compound, symmetry, system, functional, remark, work function φ [eV]
α2-Ti3Al, -, "(10-10)-oriented surface, d_slab = 14.8 Å", MGGAC, -, 3.51
MgYAl4, Immm, "(100)-oriented surface, d_slab = 8.9 Å", r2SCAN+rVV10, -, 4.16
Ru5Pt, P-6m2, "(11-20) surface, 8.1 Å film", DFT-PBEsol, -, 4.71
ScNi3Ga2, P6_3/mmc, "(10-10)-oriented surface, d_slab = 3.5 Å", DFT-PBEsol, -, 4.46
TiTaZnC, -, "(11-20) film, slab thickness of about 9 Å, surface indexed in the ordered cell", hybrid DFT (HSE06), -, 3.16
BaCuSe2, -, "(001) film, slab thickness of about 9 Å, surface indexed in the ordered cell", TM, -, 4.93
In2AlF6, C2/m, "(010)-oriented surface, d_slab = 14.5 Å", r2SCAN+D4, doubtful, 5.60
CoAlGe, P4/nmm, "(100)-oriented surface, d_slab = 11.7 Å", rVV10+SOC, doubtful, 4.84
WMo2Ge6, Fmmm, "(100)-oriented surface, d_slab = 7.0 Å", DFT (r2SCAN), -, 4.36
Sc5PtNi4, P4/mmm, "(110) surface, 8.9 Å film", WC, -, 3.05
LaRuGe, P4/nmm, "(100)-oriented surface, d_slab = 17.2 Å", r2SCAN+SOC, -, 3.18
CoAuSn4, -, "(10-10) film, around 8 Å thick, {211} surface in the parent cubic setting, substitutional Sb on the outermost Sn sites", DFT (r2SCAN), doubtful: a label or description may not fit the structure that was computed, 4.48
Y4Ru3Ni, -, "(100) film, around 7 Å thick, {110} surface in the parent cubic setting, substitutional Pd on the outermost Ni sites", hybrid DFT (HSE06), -, 3.76
CoNi2Ga6, P-3m1, "(10-10) surface, 3.5 Å film", hybrid DFT (HSE06), -, 4.04
TaRuGe, P-6m2, "(11-20)-oriented surface, d_slab = 8.5 Å", DFT (r2SCAN), -, 4.47
MgY2S3, I4/mmm, "(001)-oriented surface, d_slab = 8.2 Å", r2SCAN+SOC, -, 2.00
Nb3Mo2Ru, Cmmm, "(010)-oriented surface, d_slab = 20.2 Å", HISS, -, 4.35
La2CuSi, R3m, "(11-20)-oriented surface, d_slab = 6.3 Å", DFT-PBEsol, -, 3.13
V2GeO6, C2/m, "(100) surface, 13.8 Å film", DFT (r2SCAN), -, 6.23
MgCu2In2S5, Cm, "(010)-oriented surface, d_slab = 5.9 Å", DFT (r2SCAN), -, 4.72
Hf2Zr7, P-62m, "(10-10) surface, 7.5 Å film", HSE12s, -, 4.13
BaMnN3, Cmcm, "(100)-oriented surface, d_slab = 4.2 Å", DFT (r2SCAN), -, 2.23
Nb5Mn4Ru, P4/mmm, "(110)-oriented surface, d_slab = 6.5 Å", hybrid DFT (HSE06), doubtful, 4.31
La6RuSn2, P-62m, "(10-10)-oriented surface, d_slab = 21.8 Å", hybrid DFT (HSE06), -, 2.40
Ir8Cu, I4/mmm, "(110)-oriented surface, d_slab = 5.7 Å", DFT-PBEsol, -, 5.54
Ba2Cu4Zn5, C2/m, "(001) surface, 18.7 Å film", DFT (r2SCAN), -, 3.09
Zr2TiAu, P4/mmm, "(110)-oriented surface, d_slab = 6.6 Å", hybrid DFT (HSE06), -, 3.81
YMnGe, -, "(001) film, approximately 14 Å thick, indexed in the ordered unit cell, with Ga on the outermost Y sites", DFT-PBEsol, -, 4.76
Cs2Ge3Te5, C2/m, "(010) surface, 6.5 Å film", DFT-PBEsol, -, 4.09
Ta3WMo2, P4/mmm, "(110)-oriented surface, d_slab = 9.0 Å", vdW-DF, -, 4.21
VSe5, -, "niobium replacing vanadium in a sheet, 1/6 substitution", DFT (r2SCAN), doubtful, 4.62
VPt3, P2_1/m, "(001)-oriented surface, d_slab = 8.9 Å", hybrid DFT (HSE06), doubtful, 5.19